Calculated properties

r2SCAN+rVV10 run on amorphous Si3N4 with 4.3 NH2 and 4.3 NH per nm², carrying the product of Ru(PhEt)(Et-chd) → Ru(PhEt)* + Et-chd, reaction Ru(PhEt)* + H2 → Ru(H2)* + PhEt (with the co-reactant's H-H bond parted), 1.16 nm² cell (remark: not checked against measurements; its edge-sharing tetrahedra may be unusually reactive; one patch of a glass that a learned potential made; the precursor's own reaction is doubtful; the reference surface relaxed to a lower form; the slab has a lower form; the surface rearranged as it relaxed) finished: overall reaction energy, separated reactants to separated products = 0.44 eV
rev-vdW-DF2//r2SCAN+rVV10 run on bare Mo(110) slab, reaction [C7H15F3NSi]* + MoCl5 → Cl* + [C7H15F3NSi]MoCl4* at a full inhibitor layer of (dimethylamino)dimethyl(3,3,3-trifluoropropyl)silane (bound by SiMe2(C2H4CF3)(NMe2) → SiC7H15NF3* + ½ H2; 2.0 per nm²), slab cell with a surface area of 1.54 nm² (remark: not checked against measurements) finished: reaction energy from the separated reactants to the adsorbed products = -3.97 eV
rev-vdW-DF2//r2SCAN+rVV10 run on wurtzite CoO(0001) with 5.7 bridging OH per nm² (a model of native cobalt oxide), reaction [C4H9O3P]H* + Hf(NMe2)4 → [C4H9O3P]Hf(NMe2)3* + HNMe2 (Hf(NMe2)4 = tetrakis(dimethylamido)hafnium) at a full inhibitor layer of butylphosphonic acid (bound by BuPO3H2 → PC4H10O3* + H*; 2.8 per nm²), slab cell with a surface area of 1.40 nm² (remark: not checked against measurements; a chelated product may be lower; a surface atom is drawn up, over an unknown barrier; this method nearly closes the oxide's gap) finished: reaction energy from the separated reactants to the adsorbed products = -2.17 eV, overall reaction energy, separated reactants to separated products = -1.49 eV
HSE06-D3(BJ)//r2SCAN+rVV10 run on OH-terminated amorphous InGaZnO4 (6.9 OH nm⁻²), reaction O-H* + Hf(NEtMe)4 → O-Hf(NEtMe)3* + HNEtMe (Hf(NEtMe)4 = tetrakis(ethylmethylamido)hafnium), slab cell with a surface area of 2.33 nm² (remark: not checked against measurements; one patch of a glass that a learned potential made; the slab has a lower form) finished: overall reaction energy, separated reactants to separated products (annealed surface) = -2.87 eV
r2SCAN+rVV10 run on bare Ru(10-10), reaction MoOCl4 → MoCl4* + O*, 0.92 nm² cell (remark: not checked against measurements; r2SCAN+rVV10's magnetism here may be an artefact) finished: energy of the adsorbed products relative to the separated reactants, with surface annealing = -6.88 eV
r2SCAN+rVV10 run on OH-terminated amorphous HfO2 (6.7 OH nm⁻²), reaction O-H* + Si2H6 → O-SiH3* + SiH4, slab cell with a surface area of 1.19 nm² (remark: not checked against measurements; one patch of a glass that a learned potential made) finished: reaction energy from the separated reactants to the adsorbed products = -1.50 eV, overall reaction energy, separated reactants to separated products = -1.08 eV, E_des of the gaseous product = 0.42 eV
r2SCAN+rVV10 run on TiN (100), bare, reaction Rh(acac)3 → Rh(acac)2* + acac* (Rh(acac)3 = tris(acetylacetonato)rhodium), slab cell with a surface area of 1.78 nm² (remark: not checked against measurements) finished: reaction energy from the separated reactants to the adsorbed products = -3.81 eV
r2SCAN+rVV10 run on a-MoO3 with 4.1 OH/nm² (Mo native oxide model), reaction O-H* + HfCl4 → O-HfCl3* + HCl at a full inhibitor layer of bis(dimethylamino)dimethylsilane (bound by SiMe2(NMe2)2 + H* → SiC4H12N* + C2H7N; 2.0 per nm²), less one molecule per cell,, slab cell with a surface area of 1.46 nm² (remark: not checked against measurements; one patch of a glass that a learned potential made) finished: reaction energy from the separated reactants to the adsorbed products = -0.77 eV, overall reaction energy, separated reactants to separated products = -0.37 eV
r2SCAN+rVV10 run on adsorbate-free amorphous Al2O3, reaction Ru(tmm)(CO)3 → RuC7H6O3* (in which its C bonds to the surface's O; Ru(tmm)(CO)3 = tricarbonyl(trimethylenemethane)ruthenium), slab cell with a surface area of 1.11 nm² (remark: not checked against measurements; one patch of a glass that a learned potential made) finished: reaction energy from the separated reactants to the adsorbed products = -1.21 eV
r2SCAN+rVV10 run on bare Cu(111) slab, reaction [C6H6N]* + Ta(NMe2)5 → NMe2* + [C6H6N]Ta(NMe2)4 (Ta(NMe2)5 = pentakis(dimethylamido)tantalum) at a full inhibitor layer of aniline (bound by aniline → C6H6N* + ½ H2; 5.4 per nm²), less one molecule per cell,, slab cell with a surface area of 1.48 nm² (remark: not checked against measurements; a surface atom is drawn up, over an unknown barrier) finished: overall reaction energy, separated reactants to separated products = 2.08 eV
RPBE//r2SCAN+rVV10 run on bare W(110), reaction C8H10N* + H2O → PhNMe2 + OH* at a full inhibitor layer of N,N-dimethylaniline (bound by PhNMe2 → C8H10N* + ½ H2; 2.0 per nm²), 1.48 nm² cell (remark: r2SCAN+rVV10 missed its lab check on layers' densities and losses) finished: reaction energy from the separated reactants to the adsorbed products = 0.47 eV, overall reaction energy, separated reactants to separated products = -0.85 eV, E_des of the gaseous product = -1.33 eV
optB88-vdW//r2SCAN+rVV10 run on amorphous SiO2 with 4.1 OH per nm², reaction O-[C3H9Si]* + Co(iPr-amd)2 → O-Co(iPr-amd)* + [C3H9Si]iPr-amd (Co(iPr-amd)2 = bis(N,N'-diisopropylacetamidinato)cobalt) at a full inhibitor layer of (dimethylamino)trimethylsilane (bound by SiMe3(NMe2) + H* → SiC3H9* + C2H7N; 2.8 per nm²), 1.45 nm² cell (remark: not checked against measurements; its electronic state is in doubt; one patch of a glass that a learned potential made; the slab has a lower form) finished: overall reaction energy, separated reactants to separated products = 1.13 eV
optB88-vdW//r2SCAN+rVV10 run on hydroxylated m-ZrO2(-111) with 4.5 × 10¹⁴ bridging OH/cm², reaction O-H* + Ru(EtCp)(dmpd) → O-Ru(EtCp)* + Hdmpd (Ru(EtCp)(dmpd) = (2,4-dimethylpentadienyl)(ethylcyclopentadienyl)ruthenium), slab cell with a surface area of 1.33 nm² (remark: not checked against measurements) finished: reaction energy from the separated reactants to the adsorbed products = -0.67 eV, overall reaction energy, separated reactants to separated products = 0.22 eV, E_des of the gaseous product = 0.89 eV
r2SCAN+rVV10 run on hydroxylated wurtzite ZnO(0001) (5.6 bridging OH/nm²), reaction HfCl4 → HfCl3* + Cl* at a full inhibitor layer of (dimethylamino)trimethylsilane (bound by SiMe3(NMe2) + H* → SiC3H9* + C2H7N; 2.8 per nm²), slab cell with a surface area of 1.44 nm² (remark: not checked against measurements; a product has no bond to the surface, and might desorb; a surface atom is drawn up, over an unknown barrier; the polar slab has an unscreened field) finished: reaction energy from the separated reactants to the adsorbed products = -0.66 eV
r2SCAN+rVV10 run on Co(0001) with 1 ML of H in fcc hollow sites, reaction MoCl5 → MoCl4* + Cl*, slab cell with a surface area of 0.84 nm² (remark: not checked against measurements; a product has no bond to the surface, and might desorb) finished: reaction energy from the separated reactants to the adsorbed products = -0.27 eV
r2SCAN+rVV10 run on bare NiSi(010), in the setting Pnma, whose b is the shortest axis, reaction Ru(EtCp)2 → Ru(EtCp)* + EtCp* (Ru(EtCp)2 = bis(ethylcyclopentadienyl)ruthenium), 1.13 nm² cell (remark: not checked against measurements; the slab has a lower form) finished: reaction energy from the separated reactants to the adsorbed products = -3.23 eV